Relaxed structures from a DFT study of Ge on Al's site next to a vacancy of N in AlN (P63mc)

They can include metastable forms and reference structures, such as a clean host or a free molecule. Learned potentials proposed many of the starting structures, and made any amorphous part.

A periodic cell (Al79GeN79), relaxed in HSE06:
159
Lattice="-12.4285 0 0 6.2142 -5.3817 9.9579 -1.5536 13.4542 0" pbc="T T T"
Al -12.415 1.777 0
Al -9.334 1.776 -0.001
Al -3.099 1.79 0
Al -10.876 4.481 0.004
Al -1.548 4.479 0
Al -12.425 7.186 0.001
Al -9.329 7.183 0.002
Al -4.655 9.875 0.001
Al -6.213 12.558 0.003
Ge -12.419 12.551 0.061
N -7.829 -0.901 1.902
N -4.66 -0.899 1.902
N -1.493 -0.902 1.904
N -9.361 1.741 1.907
N 0.039 1.742 1.908
N -6.226 1.782 1.901
N -3.093 1.783 1.904
N -10.877 4.48 1.903
N -7.782 4.471 1.899
N -4.656 4.482 1.896
N -1.539 4.472 1.901
N -9.335 7.194 1.9
N -6.216 7.179 1.898
N -3.093 7.192 1.898
N 0.004 7.195 1.901
N -10.903 9.931 1.898
N -7.777 9.877 1.897
N -4.652 9.876 1.899
N -1.523 9.931 1.902
Al -7.784 0.889 2.5
Al -4.66 0.897 2.489
Al -1.536 0.888 2.503
Al -9.337 3.562 2.489
Al -6.217 3.583 2.477
Al -3.1 3.582 2.484
Al 0.013 3.563 2.494
Al -10.879 6.28 2.488
Al -7.778 6.279 2.472
Al -4.653 6.284 2.472
Al -1.543 6.278 2.481
Al -9.34 8.998 2.481
Al -6.215 8.981 2.476
Al -3.087 8.996 2.48
Al 0.001 8.992 2.499
Al -7.789 11.668 2.487
Al -4.64 11.668 2.488
Al -10.876 0.808 2.604
Al -10.953 11.711 2.59
Al -1.479 11.71 2.598
N -6.215 -1.782 4.384
N -3.107 -1.782 4.385
N -7.772 0.898 4.402
N -4.66 0.9 4.39
N -1.549 0.897 4.405
N -9.322 3.586 4.386
N -6.214 3.584 4.374
N -3.102 3.585 4.382
N -0.002 3.587 4.395
N -7.773 6.278 4.37
N -4.654 6.278 4.37
N -1.547 6.278 4.38
N 1.549 6.276 4.385
N -9.328 8.973 4.377
N -6.214 8.982 4.373
N -3.1 8.973 4.375
N 0 8.974 4.401
N -9.288 -1.81 4.478
N -0.035 -1.812 4.484
N 1.553 0.941 4.489
Al -6.214 7.179 4.932
Al -7.753 -0.892 5.014
Al -4.661 -0.895 4.977
Al -1.57 -0.892 5.018
Al 1.553 -0.895 4.964
Al -9.311 1.809 5.018
Al -6.213 1.795 4.978
Al -3.107 1.796 4.982
Al -0.01 1.809 5.02
Al -7.766 4.482 4.955
Al -4.66 4.479 4.953
Al -1.554 4.488 4.976
Al 1.554 4.483 4.98
Al -9.326 7.179 4.956
Al -3.101 7.179 4.953
Al 0.001 7.175 4.98
Al -7.775 9.874 4.959
Al -4.652 9.874 4.958
Al -1.559 9.853 5.013
Al 1.558 9.854 5.012
N -4.661 4.476 6.847
N -6.212 7.177 6.819
N -3.098 7.183 6.848
N -6.222 -3.584 6.854
N -3.097 -3.583 6.854
N 0.002 -3.599 6.906
N 3.108 -3.599 6.904
N -7.756 -0.892 6.907
N -4.66 -0.9 6.881
N -1.564 -0.89 6.911
N 1.555 -0.895 6.891
N -6.211 1.794 6.88
N -3.109 1.797 6.885
N -0.011 1.803 6.913
N 3.12 1.802 6.911
N -7.764 4.478 6.851
N -1.555 4.489 6.88
N 1.557 4.486 6.884
N -9.326 7.182 6.852
N 0.002 7.172 6.883
Al -7.765 6.281 7.394
Al -4.658 6.279 7.388
Al -6.213 8.969 7.396
Al -6.209 -1.801 7.476
Al -3.112 -1.801 7.477
Al 0.002 -1.793 7.468
Al 3.107 -1.793 7.468
Al -7.758 0.901 7.486
Al -4.661 0.896 7.469
Al -1.561 0.903 7.489
Al 1.555 0.898 7.469
Al -6.212 3.592 7.454
Al -3.112 3.594 7.464
Al -0.001 3.598 7.479
Al 3.116 3.599 7.475
Al -1.558 6.284 7.465
Al 1.56 6.283 7.466
Al -3.112 8.966 7.465
Al 0.001 8.963 7.485
Al 3.114 8.966 7.466
N -4.66 -4.47 9.275
N -7.782 6.272 9.271
N -4.637 6.268 9.262
N -1.563 -4.489 9.368
N 1.555 -4.486 9.382
N 4.672 -4.489 9.369
N -6.209 -1.808 9.378
N -3.114 -1.807 9.379
N -0.002 -1.795 9.374
N 3.112 -1.797 9.374
N -4.663 0.895 9.372
N -1.56 0.9 9.387
N 1.557 0.902 9.376
N 4.669 0.898 9.383
N -6.213 3.597 9.36
N -3.115 3.597 9.37
N 0 3.599 9.378
N 3.118 3.602 9.378
N -1.559 6.287 9.371
N 1.562 6.288 9.372
Al -4.668 4.504 9.948
Al -0.006 -3.592 9.956
Al -1.558 -0.903 9.956
Al 1.556 -0.898 9.952
Al 0.001 1.798 9.956
Al 3.114 1.801 9.955
Al -1.559 4.492 9.956
Al 4.673 4.506 9.952
Al -3.123 7.175 9.951
Al 3.127 7.175 9.953

A periodic cell (Al79GeN79, charge -1, net moment 1 μB), relaxed in HSE06:
159
Lattice="-12.4285 0 0 6.2142 -5.3817 9.9579 -1.5536 13.4542 0" pbc="T T T"
Al -12.432 1.759 0.012
Al -3.135 1.818 0.001
Al -12.412 7.144 0.007
Al -10.896 9.883 0.003
Al -4.621 9.893 0.005
Al -6.215 12.561 0
Al -1.462 9.823 0.113
Al -3.111 12.653 0.118
N -7.779 -0.905 1.898
N -4.67 -0.901 1.899
N -9.334 1.785 1.899
N -6.227 1.784 1.892
N -3.119 1.801 1.906
N -0.01 1.794 1.916
N -10.876 4.478 1.898
N -7.771 4.477 1.882
N -4.664 4.476 1.871
N -1.556 4.484 1.898
N -9.322 7.173 1.888
N -6.208 7.179 1.881
N -3.098 7.176 1.879
N 0.009 7.164 1.906
N -10.88 9.859 1.905
N -7.774 9.871 1.881
N -4.648 9.875 1.897
N -1.603 -0.873 1.992
N -1.553 9.815 1.987
N -10.87 -0.892 2.16
Al -4.647 6.268 2.442
Al -6.215 8.987 2.447
Al -10.882 0.88 2.516
Al -7.787 0.885 2.485
Al -4.67 0.895 2.487
Al -1.562 0.918 2.531
Al -9.324 3.573 2.474
Al -6.216 3.579 2.464
Al -3.111 3.592 2.484
Al -0.001 3.584 2.492
Al -10.869 6.268 2.485
Al -7.767 6.274 2.453
Al -1.55 6.278 2.488
Al -9.325 8.973 2.474
Al -3.117 8.954 2.516
Al 0.018 8.954 2.529
Al -10.895 11.663 2.509
Al -7.784 11.664 2.479
Al -4.683 11.66 2.524
Al -1.545 11.667 2.476
N -7.755 6.28 4.348
N -4.629 6.259 4.322
N -6.215 9.001 4.327
N -9.291 -1.817 4.429
N -6.215 -1.789 4.382
N -3.125 -1.796 4.414
N -0.036 -1.814 4.42
N -7.771 0.897 4.392
N -4.662 0.897 4.39
N -1.556 0.911 4.424
N 1.552 0.94 4.436
N -9.315 3.593 4.377
N -6.207 3.583 4.362
N -3.103 3.588 4.385
N 0.002 3.6 4.397
N -1.545 6.28 4.389
N 1.561 6.275 4.383
N -9.315 8.967 4.371
N -3.123 8.955 4.407
N 0.011 8.958 4.421
Al -6.171 7.197 4.846
Al 1.549 -0.899 4.9
Al -7.756 4.485 4.939
Al -9.31 7.178 4.945
Al -7.765 -0.9 4.987
Al -4.671 -0.897 4.987
Al -1.562 -0.901 4.986
Al -9.317 1.806 4.99
Al -6.217 1.796 4.973
Al -3.114 1.799 4.988
Al 0.001 1.809 5.001
Al -4.66 4.486 4.957
Al -1.552 4.488 4.981
Al 1.564 4.486 4.979
Al -3.107 7.164 4.978
Al 0.011 7.166 4.993
Al -7.766 9.868 4.959
Al -4.671 9.863 4.984
Al -1.561 9.859 4.982
Al 1.568 9.858 4.996
N -6.104 7.233 6.675
N -7.744 4.501 6.833
N -9.294 7.178 6.839
N -6.214 -3.592 6.857
N -3.107 -3.585 6.877
N 0 -3.6 6.887
N 3.116 -3.6 6.892
N -7.759 -0.893 6.888
N -4.666 -0.898 6.886
N -1.564 -0.893 6.892
N 1.554 -0.892 6.854
N -6.209 1.8 6.873
N -3.112 1.799 6.887
N -0.001 1.808 6.899
N 3.126 1.817 6.895
N -4.659 4.485 6.853
N -1.547 4.485 6.883
N 1.574 4.493 6.886
N -3.091 7.166 6.872
N 0.022 7.163 6.896
Al -7.64 6.347 7.295
Al 0.003 -1.793 7.443
Al 3.103 -1.792 7.446
Al 1.563 0.9 7.445
Al -4.672 6.288 7.443
Al -6.215 8.945 7.444
Al -6.214 -1.808 7.474
Al -3.113 -1.804 7.473
Al -7.756 0.9 7.469
Al -4.663 0.895 7.469
Al -1.556 0.901 7.468
Al -6.209 3.601 7.467
Al -3.112 3.598 7.467
Al 0.014 3.602 7.473
Al 3.146 3.622 7.467
Al -1.549 6.281 7.475
Al 1.6 6.291 7.471
Al -3.115 8.96 7.464
Al 0.003 8.966 7.471
Al 3.122 8.96 7.476
N -4.715 -4.55 9.336
N -4.721 6.261 9.33
N -1.574 -4.499 9.363
N 1.541 -4.484 9.372
N 4.62 -4.443 9.375
N -6.218 -1.813 9.374
N -3.121 -1.835 9.373
N -0.004 -1.798 9.353
N 3.097 -1.78 9.354
N -4.651 0.872 9.368
N -1.553 0.895 9.369
N 1.566 0.916 9.355
N 4.67 0.89 9.369
N -6.19 3.532 9.366
N -3.111 3.591 9.366
N 0.024 3.613 9.374
N 3.168 3.642 9.375
N -1.567 6.288 9.372
N 1.613 6.308 9.38
Ge -6.832 6.825 9.571
Al -0.025 -3.598 9.946
Al -1.566 -0.916 9.939
Al 1.547 -0.89 9.931
Al -3.11 1.795 9.948
Al 0.006 1.804 9.937
Al 3.128 1.811 9.941
Al -1.558 4.495 9.946
Al -3.158 -3.664 9.956
Al -4.662 -0.923 9.955
Al 4.658 -0.907 9.952
Al -3.181 7.165 9.956

A periodic cell (Al79GeN79, charge -2), relaxed in HSE06:
159
Lattice="-12.4285 0 0 6.2142 -5.3817 9.9579 -1.5536 13.4542 0" pbc="T T T"
Al -12.413 1.761 0.005
Al -9.331 1.77 0.043
Al -6.22 1.791 0.001
Al -10.872 4.478 0.003
Al -12.433 7.19 0.003
Al -9.332 7.189 0.002
Al -10.905 9.898 0.007
Al -7.781 9.881 0.001
Al -9.352 12.566 0.046
Al -6.229 12.556 0.012
Ge -12.289 12.64 0.353
N -7.697 -0.898 1.936
N -4.639 -0.899 1.911
N -1.548 -0.918 1.902
N 0.088 1.713 1.91
N -6.193 1.796 1.902
N -3.071 1.782 1.904
N -9.26 1.888 1.931
N -10.871 4.502 1.902
N -7.75 4.522 1.895
N -4.647 4.474 1.888
N -1.525 4.461 1.9
N -9.337 7.213 1.9
N -6.208 7.182 1.888
N -3.109 7.151 1.895
N 0 7.201 1.901
N -1.589 9.836 1.897
N -7.768 9.871 1.899
N -4.667 9.86 1.897
N -10.91 9.971 1.905
Al -10.709 0.755 2.535
Al -7.767 0.896 2.496
Al -4.64 0.894 2.488
Al -1.501 0.859 2.49
Al 0.039 3.538 2.484
Al -9.305 3.631 2.5
Al -6.21 3.589 2.474
Al -3.089 3.576 2.481
Al -10.886 6.296 2.483
Al -7.773 6.309 2.473
Al -4.661 6.268 2.475
Al -1.543 6.272 2.479
Al -9.357 9.033 2.476
Al -6.218 8.974 2.479
Al -3.115 8.957 2.481
Al -0.014 9.022 2.488
Al -7.745 11.662 2.507
Al -4.64 11.656 2.49
Al -1.464 11.672 2.489
Al -10.975 11.862 2.549
N -6.196 -1.791 4.406
N -3.113 -1.796 4.393
N -7.756 0.906 4.409
N -4.65 0.899 4.395
N -1.544 0.893 4.4
N -9.318 3.613 4.395
N -6.208 3.588 4.37
N -3.101 3.586 4.383
N 0.001 3.59 4.388
N -7.775 6.288 4.366
N -4.666 6.271 4.371
N -1.555 6.276 4.381
N 1.542 6.282 4.378
N -9.33 8.979 4.37
N -6.219 8.972 4.376
N -3.119 8.952 4.382
N -0.006 8.974 4.396
N -9.273 -1.806 4.474
N -0.052 -1.827 4.454
N 1.569 0.949 4.465
Al 1.548 -0.9 4.888
Al -9.333 7.188 4.95
Al -7.75 -0.893 5.001
Al -4.653 -0.898 4.988
Al -1.562 -0.907 4.996
Al -9.307 1.815 4.998
Al -6.206 1.798 4.979
Al -3.096 1.793 4.977
Al 0.009 1.799 4.99
Al -7.761 4.491 4.958
Al -4.66 4.48 4.964
Al -1.55 4.486 4.974
Al 1.554 4.491 4.98
Al -6.22 7.177 4.956
Al -3.114 7.169 4.968
Al -0.006 7.182 4.977
Al -7.777 9.868 4.969
Al -4.66 9.864 4.971
Al -1.573 9.855 4.994
Al 1.553 9.869 4.99
N -7.761 4.465 6.833
N -9.346 7.19 6.827
N -6.229 7.169 6.835
N -6.227 -3.59 6.859
N -3.108 -3.592 6.863
N -0.009 -3.606 6.898
N 3.1 -3.601 6.895
N -7.752 -0.892 6.905
N -4.658 -0.899 6.891
N -1.569 -0.891 6.901
N 1.548 -0.9 6.861
N -6.206 1.795 6.882
N -3.11 1.8 6.882
N -0.011 1.803 6.896
N 3.121 1.802 6.899
N -4.665 4.48 6.856
N -1.56 4.489 6.878
N 1.551 4.488 6.88
N -3.117 7.174 6.86
N -0.011 7.17 6.878
Al 0.001 -1.795 7.446
Al 3.1 -1.793 7.443
Al 1.555 0.89 7.442
Al -7.797 6.269 7.431
Al -4.685 6.283 7.446
Al -6.225 8.954 7.44
Al -6.21 -1.808 7.48
Al -3.111 -1.809 7.484
Al -7.76 0.901 7.478
Al -4.66 0.896 7.473
Al -1.56 0.901 7.476
Al -6.219 3.596 7.463
Al -3.119 3.598 7.472
Al -0.004 3.596 7.473
Al 3.116 3.6 7.478
Al -1.57 6.286 7.477
Al 1.557 6.285 7.474
Al -3.121 8.96 7.479
Al -0.005 8.962 7.479
Al 3.105 8.96 7.467
N -7.946 6.181 9.225
N -4.665 -4.429 9.294
N -4.625 6.258 9.306
N -1.557 -4.485 9.374
N 1.552 -4.484 9.38
N 4.662 -4.494 9.367
N -6.211 -1.807 9.382
N -3.106 -1.798 9.378
N -0.004 -1.796 9.362
N 3.11 -1.8 9.361
N -4.665 0.897 9.373
N -1.564 0.905 9.375
N 1.546 0.887 9.357
N 4.665 0.891 9.38
N -6.225 3.591 9.361
N -3.124 3.597 9.374
N -0.013 3.594 9.37
N 3.086 3.558 9.372
N -1.571 6.29 9.374
N 1.514 6.283 9.37
Al 1.554 -0.906 9.941
Al 0 1.797 9.945
Al 4.638 4.511 9.949
Al 3.117 7.146 9.949
Al 3.118 -3.598 9.956
Al -1.556 -0.897 9.953
Al 4.667 -0.909 9.954
Al 3.1 1.782 9.951
Al 1.552 4.49 9.952

A periodic cell (Al79GeN79, charge -2), relaxed in HSE06:
159
Lattice="-12.4285 0 0 6.2142 -5.3817 9.9579 -1.5536 13.4542 0" pbc="T T T"
Al -12.446 1.74 0.012
Al -9.375 1.688 0.001
Al -3.167 1.862 0.004
Al -12.395 7.129 0.007
Al -4.603 9.908 0.007
Al -6.2 12.571 0.007
Al -1.386 9.828 0.098
Al -3.154 12.73 0.108
N -7.765 -0.902 1.904
N -4.673 -0.893 1.909
N -9.334 1.783 1.903
N -6.229 1.789 1.894
N -3.134 1.818 1.913
N -0.021 1.796 1.922
N -10.877 4.47 1.899
N -7.771 4.475 1.881
N -4.67 4.485 1.871
N -1.56 4.486 1.895
N -9.32 7.165 1.893
N -6.209 7.179 1.878
N -3.102 7.175 1.878
N 0.012 7.158 1.906
N -10.874 9.853 1.903
N -7.767 9.87 1.886
N -4.649 9.879 1.902
N -1.64 -0.853 2.007
N -1.549 9.804 1.983
N -10.87 -0.884 2.314
Al -4.651 6.275 2.448
Al -1.565 11.672 2.44
Al -10.889 0.897 2.529
Al -7.787 0.883 2.487
Al -4.674 0.899 2.493
Al -1.577 0.925 2.54
Al -9.323 3.57 2.475
Al -6.217 3.582 2.467
Al -3.118 3.602 2.489
Al -0.007 3.584 2.492
Al -10.869 6.262 2.483
Al -7.763 6.272 2.457
Al -1.55 6.28 2.483
Al -9.322 8.971 2.469
Al -6.211 8.983 2.456
Al -3.112 8.958 2.51
Al 0.021 8.955 2.525
Al -10.883 11.658 2.5
Al -7.78 11.663 2.488
Al -4.692 11.664 2.535
N -4.635 6.261 4.328
N -6.216 8.986 4.34
N -9.27 -1.828 4.43
N -6.212 -1.795 4.392
N -3.137 -1.803 4.426
N -0.064 -1.825 4.413
N -7.772 0.898 4.396
N -4.665 0.896 4.397
N -1.562 0.917 4.433
N 1.549 0.972 4.45
N -9.314 3.597 4.377
N -6.207 3.582 4.362
N -3.104 3.593 4.387
N -0.003 3.606 4.399
N -7.756 6.278 4.351
N -1.547 6.28 4.382
N 1.555 6.271 4.376
N -9.313 8.965 4.365
N -3.129 8.953 4.401
N 0.01 8.957 4.417
Al 1.543 -0.9 4.803
Al -7.755 4.486 4.946
Al -9.318 7.178 4.937
Al -6.177 7.186 4.883
Al -7.763 -0.903 4.991
Al -4.674 -0.9 4.997
Al -1.57 -0.903 4.983
Al -9.316 1.812 4.998
Al -6.218 1.795 4.977
Al -3.118 1.803 4.996
Al -0.006 1.817 5.008
Al -4.661 4.487 4.965
Al -1.555 4.493 4.986
Al 1.564 4.486 4.981
Al -3.107 7.166 4.976
Al 0.008 7.168 4.99
Al -7.767 9.859 4.969
Al -4.674 9.855 4.994
Al -1.567 9.859 4.976
Al 1.568 9.856 4.993
N -6.121 7.201 6.719
N 1.548 -0.887 6.82
N -7.743 4.495 6.834
N -4.654 4.474 6.847
N -9.323 7.187 6.813
N -6.215 -3.603 6.866
N -3.116 -3.601 6.887
N -0.004 -3.599 6.882
N 3.106 -3.594 6.885
N -7.757 -0.894 6.892
N -4.668 -0.905 6.894
N -1.572 -0.896 6.892
N -6.207 1.794 6.874
N -3.113 1.797 6.891
N -0.007 1.812 6.905
N 3.13 1.819 6.901
N -1.546 4.487 6.886
N 1.576 4.494 6.888
N -3.08 7.172 6.854
N 0.017 7.167 6.888
Al -7.688 6.342 7.323
Al 0.008 -1.789 7.425
Al 3.089 -1.783 7.429
Al 1.562 0.896 7.43
Al -6.217 -1.818 7.481
Al -3.115 -1.818 7.477
Al -7.754 0.899 7.473
Al -4.661 0.889 7.475
Al -1.557 0.897 7.47
Al -6.199 3.599 7.473
Al -3.11 3.598 7.482
Al 0.017 3.606 7.48
Al 3.151 3.624 7.478
Al -4.649 6.277 7.481
Al -1.549 6.285 7.482
Al 1.592 6.298 7.473
Al -6.223 8.916 7.476
Al -3.113 8.953 7.467
Al -0.001 8.969 7.468
Al 3.108 8.962 7.485
N -0.002 -1.792 9.346
N 3.079 -1.748 9.345
N 1.569 0.928 9.347
N -4.515 6.199 9.298
N -4.723 -4.569 9.356
N -1.561 -4.501 9.366
N 1.533 -4.472 9.373
N 4.564 -4.363 9.372
N -3.118 -1.852 9.377
N -6.22 -1.817 9.38
N -4.638 0.85 9.373
N -1.543 0.883 9.371
N 4.676 0.891 9.372
N -6.141 3.494 9.362
N -3.075 3.557 9.375
N 0.042 3.614 9.378
N 3.192 3.653 9.383
N -1.508 6.287 9.374
N 1.603 6.322 9.38
Ge -7.11 6.792 9.605
Al -0.028 -3.591 9.945
Al -1.566 -0.926 9.936
Al 1.538 -0.87 9.928
Al 4.655 -0.908 9.946
Al 0.011 1.808 9.934
Al 3.135 1.823 9.938
Al -4.647 4.51 9.948
Al -1.543 4.496 9.946
Al -4.659 -0.942 9.956
Al -3.099 1.779 9.952
Al -3.123 7.149 9.951
